Calculated properties

At the r2SCAN meta-GGA level, TiPtHg (space group P4/nmm) (on the lattice of TiPtAu) (remark: without LO-TO splitting) shows a maximum zone-center phonon frequency (no LO-TO splitting) of 298 cm-1.
According to DFT (PBEsol), HfRu2Sb2 (space group I4/mmm) (remark: without LO-TO splitting) has a maximum zone-center phonon frequency (no LO-TO splitting) of 281 cm-1.
According to r2SCAN+D3(BJ), Rb2ZrCl6 (space group R-3) (remark: without LO-TO splitting) has a maximum zone-center phonon frequency (no LO-TO splitting) of 333 cm-1.
At the r2SCAN meta-GGA level, BaAl2Se2Te2 (space group Cccm) (under uniaxial strain of +1% in the [100] direction) (remark: without LO-TO splitting) shows a maximum zone-center phonon frequency (no LO-TO splitting) of 398 cm-1.